Compound	System	Theory	Remark	Result
bare W(110) surface	reaction HfCp(NMe2)3 → C11H22HfN3* + H* (by C-H scission; HfCp(NMe2)3 = (cyclopentadienyl)tris(dimethylamido)hafnium) at a full inhibitor layer of hexafluoroacetylacetone (enol) (bound by Hhfac → C5HO2F6* + ½ H2; 2.0 per nm²), less one molecule per cell,, 1.48 nm² cell, gas at 10 Pa	transition-state theory on optB88-vdW//r2SCAN+rVV10	not checked against measurements; an unconfirmed saddle; with estimated vibrations	Arrhenius activation energy for reaction from the adsorbed state (250 °C) 1.15 eV; log10(k/s⁻¹) from the adsorbed state at 250 °C 2.0; log10 of the reverse rate constant in s⁻¹ at 250 °C 0.2; log10 γ (γ = reaction probability per collision) at 250 °C 0.0
amorphous Al2O3 with 7.2×10¹⁴ OH/cm²	reaction O-H* + MoCl5 → O-MoCl4* + HCl at a full inhibitor layer of acetic acid (bound by AcOH + OH* → C2H3O2* + H2O; 5.4 per nm²), 1.11 nm² cell, gas at 10 Pa	transition-state theory on optB88-vdW//r2SCAN+rVV10	not checked against measurements; a higher saddle may lie on the way; a surface atom is drawn up, over an unknown barrier; an unconfirmed saddle; one patch of a glass that a learned potential made; other bonds change too; the reference layer relaxed to a lower form; the slab has a lower form; with estimated vibrations	Arrhenius activation energy for reaction from the adsorbed state (400 °C) 2.74 eV; log10(k/s⁻¹) from the adsorbed state at 400 °C -7.3; log10 γ (γ = reaction probability per collision) at 400 °C -18.2
non-crystalline Si3N4 with 4.3 surface NH2 and 4.3 surface NH per square nanometer	reaction NH2* + AcOH → OAc* + NH3 (AcOH = acetic acid), 1.16 nm² cell, gas at 10 Pa	transition-state theory on rev-vdW-DF2//r2SCAN+rVV10	this method missed its lab check on sticking probabilities; an unconfirmed saddle; its edge-sharing tetrahedra may be unusually reactive; one patch of a glass that a learned potential made; the slab has a lower form; with estimated vibrations	Arrhenius activation energy for reaction from the adsorbed state (250 °C) 0.84 eV; log10(k/s⁻¹) from the adsorbed state at 250 °C 5.2; log10 of the reverse rate constant in s⁻¹ at 250 °C 4.8; log10 γ (γ = reaction probability per collision) at 250 °C -4.7
bare Mo(110) surface	reaction Ru(chd)(CO)3 → Ru(chd)(CO)2* + CO* (Ru(chd)(CO)3 = tricarbonyl(1,3-cyclohexadiene)ruthenium), 1.12 nm² cell, gas at 10 Pa	transition-state theory on rev-vdW-DF2//r2SCAN+rVV10	this method missed its lab check on sticking probabilities	Arrhenius activation energy for reaction from the adsorbed state (250 °C) 0.40 eV; log10(k/s⁻¹) from the adsorbed state at 250 °C 9.2; log10 of the reverse rate constant in s⁻¹ at 250 °C 7.8; log10 of the site-normalised forward rate (s⁻¹) at 250 °C, reverse step neglected 4.2
bare Cu(111)	reaction MoCl5 → MoCl4* + Cl* at a full inhibitor layer of butylphosphonic acid (bound by BuPO3H2 → PC4H10O3* + ½ H2; 5.4 per nm²), 1.48 nm² cell, gas at 10 Pa	transition-state theory on r2SCAN+rVV10	not checked against measurements; a higher saddle may lie on the way; a lower path may exist; from a constrained structure, not a true saddle; the adsorbed precursor is ionized, so this holds only at about one per cell; the inhibitors move aside, over an unknown barrier; the top may be a constrained point on the way into the layer; with estimated vibrations	Arrhenius activation energy for reaction from the adsorbed state (400 °C) 2.86 eV; log10 A (s⁻¹), reaction from the adsorbed state, 400 °C 12.7; log10(k/s⁻¹) from the adsorbed state at 400 °C -8.7; log10 of the site-normalised forward rate (s⁻¹) at 400 °C, reverse step neglected -14.7
amorphous SiO2 with 4.1×10¹⁴ OH/cm²	reaction O-H* + RuCp2 → O-Ru(C5H5)* + CpH (RuCp2 = bis(cyclopentadienyl)ruthenium) at a full inhibitor layer of (dimethylamino)trimethylsilane (bound by SiMe3(NMe2) + H* → SiC3H9* + C2H7N; 2.8 per nm²), 1.45 nm² cell, gas at 10 Pa	transition-state theory on HSE06-D3(BJ)//r2SCAN+rVV10	not checked against measurements; one patch of a glass that a learned potential made; the slab has a lower form; with estimated vibrations	Arrhenius activation energy for reaction from the adsorbed state (250 °C) 4.16 eV; log10(k/s⁻¹) from the adsorbed state at 250 °C -28.5; log10 of the reverse rate constant in s⁻¹ at 250 °C 5.0; log10 γ (γ = reaction probability per collision) at 250 °C -40.5
bare TiN(100)	reaction Mo(NtBu)2(NMe2)2 → Mo(NtBu)2(NMe2)* + NMe2* (Mo(NtBu)2(NMe2)2 = bis(tert-butylimido)bis(dimethylamido)molybdenum) at a full inhibitor layer of butanal (bound by butanal → C4H7O* + ½ H2; 5.6 per nm²), 1.78 nm² cell, gas at 10 Pa	transition-state theory on r2SCAN+rVV10	not checked against measurements; from a constrained structure, not a true saddle; its electronic state is in doubt; the inhibitors move aside, over an unknown barrier; with estimated vibrations	Arrhenius activation energy for reaction from the adsorbed state (250 °C) 4.41 eV; log10 A (s⁻¹), reaction from the adsorbed state, 250 °C 8.6; log10(k/s⁻¹) from the adsorbed state at 250 °C -33.9
a-MoO3 with 4.1 OH/nm² (Mo native oxide model)	reaction [C4H9S]* + HfCl4 → Cl* + [C4H9S]HfCl3 at a full inhibitor layer of butanethiol (bound by BuSH + OH* → C4H9S* + H2O; 4.1 per nm²), 1.46 nm² cell, gas at 10 Pa	transition-state theory on optB88-vdW//r2SCAN+rVV10	not checked against measurements; from a constrained structure, not a true saddle; one patch of a glass that a learned potential made; the products lie above the transition state; with estimated vibrations	Arrhenius activation energy for reaction from the adsorbed state (250 °C) 1.20 eV; log10(k/s⁻¹) from the adsorbed state at 250 °C 1.5; log10 γ (γ = reaction probability per collision) at 250 °C -9.8
bare Ru(0001) surface	reaction Hf(NMe2)4 → C8H23HfN4* + H* (by C-H scission; Hf(NMe2)4 = tetrakis(dimethylamido)hafnium) at a full inhibitor layer of butanethiol (bound by BuSH → C4H9S* + ½ H2; 5.7 per nm²), 1.57 nm² cell, gas at 10 Pa	transition-state theory on rev-vdW-DF2//r2SCAN+rVV10	not checked against measurements; a surface atom is drawn up, over an unknown barrier; from a constrained structure, not a true saddle; with estimated vibrations	Arrhenius activation energy for reaction from the adsorbed state (250 °C) 5.07 eV; log10(k/s⁻¹) from the adsorbed state at 250 °C -40.2; log10 γ (γ = reaction probability per collision) at 250 °C -55.7
amorphous HfO2 with 6.7×10¹⁴ OH/cm²	reaction [C6H6N]* + HfI4 → I* + [C6H6N]HfI3 at a full inhibitor layer of aniline (bound by aniline + OH* → C6H6N* + H2O; 4.2 per nm²), less one molecule per cell,, 1.19 nm² cell, gas at 10 Pa	transition-state theory on r2SCAN+rVV10	not checked against measurements; from a constrained structure, not a true saddle; one patch of a glass that a learned potential made; the constraint may raise the top; with estimated vibrations	Arrhenius activation energy for reaction from the adsorbed state (250 °C) 0.77 eV; log10 A (s⁻¹), reaction from the adsorbed state, 250 °C 12.2; log10(k/s⁻¹) from the adsorbed state at 250 °C 4.8; log10 γ (γ = reaction probability per collision) at 250 °C -7.4
amorphous TiO2 with 4.1×10¹⁴ OH/cm²	reaction C5H7O2* + H2 → Hacac + H* at a full inhibitor layer of acetylacetone (enol) (bound by Hacac + OH* → C5H7O2* + H2O; 2.0 per nm²), 1.46 nm² cell, gas at 10 Pa	transition-state theory on HSE06-D3(BJ)//r2SCAN+rVV10	r2SCAN+rVV10 missed its lab check on layers' densities and losses; one patch of a glass that a learned potential made	Arrhenius activation energy for reaction from the adsorbed state (250 °C) 1.55 eV; log10(k/s⁻¹) from the adsorbed state at 250 °C -3.6; log10 of the reverse rate constant in s⁻¹ at 250 °C 13.0; Arrhenius activation energy for product desorption into the gas phase at 250 °C 0.67 eV; log10 k_des (k_des in s⁻¹) for the gaseous product at 250 °C 11.6; log10 γ (γ = reaction probability per collision) at 250 °C -17.7